Computed values

At the r2SCAN level, lithium beryllium phosphate (Pna2₁, #33) shows an electronic dielectric constant of 2.50.
At the r²SCAN+D4 level, GaAlP2S8 (P222) shows a total magnetic moment per atom of 0.00 μB per atom.
According to r²SCAN+D4, LiTe₂Cl₃ (C2/m, #12) has a formation energy per atom of -0.96 eV per atom.
At the isotropic Eliashberg theory in r²SCAN level, Nb₇Se₂ (I4/mmm, #139) shows an isotropic Eliashberg Tc of 4.6 K.
According to PBEsol, Reuss's bound at 300 K, Ta₂MoB₂ (P4/mbm, #127) has a bulk modulus in the Reuss approximation at 300 K calculated with the PBEsol functional of 289 GPa.
At the r2SCAN level, MgZr (P4/mmm, #123) shows a density of 4.28 g/cm^3, a cohesive energy (E_coh) of 3.63 eV per atom and a total DOS at the Fermi energy of 0.687 per eV per atom.
According to r²SCAN, of the electrons alone, at long wavelengths, Ca₅P₈ (C2/m, #12) has a n_max − n_min of 0.079 and a refractive index of 2.902.
According to r2SCAN, Pd₄Pt₅In₂Sn (P4/mmm, #123) has a formation energy per atom of -0.46 eV per atom.
At the r²SCAN+rVV10 level, LuZn3AuSe5 (P3m1) shows a density of 6.83 g/cm^3, an energy above the lowest-energy combination of other phases of 75 meV per atom and a cohesive energy (E_coh) of 3.63 eV per atom.
At the r2SCAN level, B₄SeS₃ (P3m1, #156) shows an effective electron mass mn* in the direction of lowest mass of 0.31 m0, an electron density-of-states effective mass of 3.38 m0, a CB to CB+1 separation ΔE at the CBM k-point of 0.34 eV, a minimum energy separation to the next conduction band for states near the CBM of 0.26 eV, a hole effective mass in the lightest direction of 0.32 m0 and an effective hole mass mh* along the direction of largest mass of 2.29 m0.
At the r2SCAN level, CsSrIrH₆ (F4̄3m, #216) shows a formation energy per atom of -0.53 eV per atom.
According to Boltzmann transport at a constant relaxation time (r²SCAN's bands fitted to HSE06's, with spin-orbit coupling), Cs₂Ni₃S₄ (P6₃/mmc, #194) (temperature: 600, bands: hse06, doping: 21) has a Seebeck coefficient at 600 K and a hole concentration of 10²¹ cm⁻³ in the constant relaxation time approximation of 109 μV K⁻¹, a m*_cond (p = 10²¹ cm⁻³, T = 600 K) of 1.58 m0, a Nv*K* at 600 K for a hole density of 10²¹ cm⁻³ of 1.4, a power factor S²σ at optimal hole doping at 600 K for a relaxation time of 10 fs of 25.1 μW/(cm K²), a maximum p-type power factor along the best axis at 600 K (τ = 10 fs) of 37.6 μW/(cm K²) and a p-type power factor anisotropy at 600 K (best-axis peak over worst-axis value at the same doping) of 1000.